DFT results

With MACE-MPA-0 (machine-learned potential), we obtain for Pb4Sn3Te7 [C2/m] a G_Hill of 20.33 GPa, a Young's modulus (Voigt–Reuss–Hill average) of 51.62 GPa, a Voigt-Reuss-Hill Poisson ratio ν_VRH of 0.270, a longitudinal wave speed cL in a polycrystal of 2.994 km s⁻¹, a transverse acoustic velocity vT in polycrystalline form of 1.682 km s⁻¹ and a θD from the mean sound velocity of 171.5 K.
Calculations on SnSi4C5 [I-4m2] with DFT (PBE) yield a G_Hill of 153.3 GPa, a Young's modulus (Voigt–Reuss–Hill average) of 363.1 GPa, an elastic constant C11 of 432.8 GPa, an elastic constant C12 of 25.33 GPa and an elastic constant C13 of 119.4 GPa.